Simulation summary

| Formula | Case | Theory | Remark | Total electron-impact ionization cross section at 10 eV [Å²] | Total electron-impact ionization cross section at 12 eV [Å²] | Total electron-impact ionization cross section at 15 eV [Å²] | Total electron-impact ionization cross section at 20 eV [Å²] | Total electron-impact ionization cross section at 30 eV [Å²] | Total electron-impact ionization cross section at 50 eV [Å²] |
|---|---|---|---|---|---|---|---|---|---|
| gaseous GaCl2(NEt2) | name: dichloro(diethylamido)gallium | binary-encounter-Bethe (BEB) theory on G0W0 levels//ωB97X-D3(BJ) | not checked against measurements | 0.150 | 0.519 | 2.94 | 8.30 | 15.8 | 21.8 |
| gaseous BMeI2 | name: diiodo(methyl)borane | binary-encounter-Bethe (BEB) theory on G0W0 levels//ωB97X-D3(BJ) | not checked against measurements | 0.139 | 1.59 | 4.26 | 8.32 | 13.1 | 16.0 |
| gaseous WI5 | name: tungsten pentaiodide | binary-encounter-Bethe (BEB) theory on G0W0 levels//ωB97X-D3(BJ) | not checked against measurements | 1.53 | 5.17 | 12.2 | 20.8 | 30.1 | 34.6 |
| gaseous [CuF]2 | name: copper monofluoride dimer | binary-encounter-Bethe (BEB) theory on G0W0 levels//ωB97X-D3(BJ) | not checked against measurements | 0.0489 | 0.355 | 1.32 | 3.14 | 5.76 | 8.51 |
| gaseous WHCl2 | name: dichlorohydridotungsten | binary-encounter-Bethe (BEB) theory on G0W0 levels//ωB97X-D3(BJ) | not checked against measurements | 0.238 | 0.689 | 2.54 | 5.85 | 9.82 | 12.6 |
| gaseous Pt(PF3)3 | name: tris(trifluorophosphine)platinum | binary-encounter-Bethe (BEB) theory on G0W0 levels//ωB97X-D3(BJ) | not checked against measurements | 0.0980 | 0.896 | 2.28 | 5.61 | 12.9 | 20.2 |
| gaseous TiFCl2 | name: dichlorofluorotitanium | binary-encounter-Bethe (BEB) theory on G0W0 levels//ωB97X-D3(BJ) | not checked against measurements | 0.00788 | 0.0776 | 1.29 | 3.91 | 7.45 | 10.3 |
| gaseous SeS2 | name: selenium disulfide | binary-encounter-Bethe (BEB) theory on G0W0 levels//ωB97X-D3(BJ) | not checked against measurements; spin-contaminated | 0.0905 | 1.19 | 3.17 | 6.16 | 9.78 | 12.0 |
| gaseous SiCl3(NMe2) | name: trichloro(dimethylamino)silane | binary-encounter-Bethe (BEB) theory on G0W0 levels//ωB97X-D3(BJ) | not checked against measurements | 0.0571 | 0.350 | 2.44 | 7.34 | 14.3 | 19.8 |
| gaseous GeMe3(tBu) | name: (tert-butyl)trimethylgermane | binary-encounter-Bethe (BEB) theory on G0W0 levels//ωB97X-D3(BJ) | not checked against measurements | 0.110 | 0.904 | 3.41 | 9.57 | 18.1 | 24.5 |
| gaseous MgCp(vinyl) | name: (cyclopentadienyl)(vinyl)magnesium | binary-encounter-Bethe (BEB) theory on Hartree-Fock orbitals with an ωB97M-V threshold | not checked against measurements | 0.543 | 1.99 | 3.96 | 7.84 | 13.4 | 17.7 |
| gaseous S(OMe)2 | name: dimethoxosulfur | binary-encounter-Bethe (BEB) theory on G0W0 levels//ωB97X-D3(BJ) | not checked against measurements | 0.200 | 0.648 | 1.74 | 4.32 | 8.42 | 12.0 |